DFT results

With PBEsol ΔSCF on r2SCAN+rVV10 geometries, we obtain for an N atom (in a molecule with no bond to the surface; bonded to 3 H; accepting an H bond from O, donating an H bond to O) of intact adsorbed NH3 on α-cristobalite SiO2(101) surface with 2.4 OSi(CH3)3 and 2.4 OH groups per nm² (θ = 0.61 nm⁻²) (remark: its lab check passed, but had no case like this; one of several forms of this termination) a N 1s BE (vs. E_vac of the adsorbate-free surface, one-point calibration to experiment) of 404.39 eV.